Simulation summary

HSE06 (partly with r2SCAN force constants) + T-matrix and Boltzmann transport gives a Nb substitutional on Ga in β-Ga2O3 (octahedral Ga site, charge +1, 1 unpaired electron, no free-carrier scattering, 1e20 defects/cm³, axes b < c < a) (remark: the same calculation in r2SCAN missed its lab check on dopants that give free carriers; the defect's scattering is probably a little low; leaves out scattering by the defect's spin or reorientation) an a-axis phonon thermal conductivity at 300 K of 11.6 W/(m K), a phonon thermal conductivity in the b direction at 300 K of 18.3 W/(m K) and a lattice thermal conductivity perpendicular to the ab plane at 300 K of 15.5 W/(m K).
HSE06 (partly with r2SCAN force constants) + T-matrix and Boltzmann transport predicts that a Si substitutional on N in GaN (gallium nitride) (neutral, 1 unpaired electron, 1e20 defects/cm³) (remark: the same calculation in r2SCAN missed its lab check; leaves out scattering by the defect's spin or reorientation; the change in the bonds probably reaches beyond the atoms calculated; from a small supercell, whose images affect the defect strongly) has a lattice thermal conductivity perpendicular to the c axis at 300 K of 70.8 W/(m K) and a lattice contribution to the thermal conductivity in the c direction at 300 K of 80.0 W/(m K).
HSE06 (partly with r2SCAN force constants) + T-matrix and Boltzmann transport predicts that the F interstitial in 4H-SiC (4H polytype, charge +1, no free-carrier scattering, 1e20 defects/cm³, averaged over directions) (remark: the same calculation in r2SCAN missed its lab check on dopants that give free carriers; the defect's scattering is probably a little low; rough, as an atom is too loosely held to be harmonic) has a 300 K lattice thermal conductivity with phonon MFPs boundary-limited to 20 nm of 27.9 W/(m K), a 300 K lattice thermal conductivity with phonon MFPs boundary-limited to 100 nm of 66.7 W/(m K) and a 300 K lattice thermal conductivity with phonon MFPs boundary-limited to 1000 nm of 137 W/(m K).
PBEsol (partly with r2SCAN force constants) + T-matrix and Boltzmann transport predicts that a B substitutional on O in bixbyite In2O3 in No. 206 (charge +5, B relaxed off the site, like an interstitial beside a vacancy, no free-carrier scattering, 1e20 defects/cm³) (remark: the same calculation in r2SCAN missed its lab check on dopants that give free carriers) has a lattice thermal conductivity κL at 300 K in the mass-only approximation for defect scattering of 12.8 W/(m K).